* nickel monogermanide (NiGe) (space group No. 59), (010) surface plane, film thickness 10.1 Å: PET-OMat-S (machine-learned potential) E<sub>surf</sub> 1.1 J m⁻²
* tetragonal rutile vanadium(IV) oxide(001) slab, film thickness 7.1 Å: DFT-r2SCAN (remark: doubtful: it includes the strain energy of another functional's geometry) E<sub>surf</sub> 1.6 J m⁻²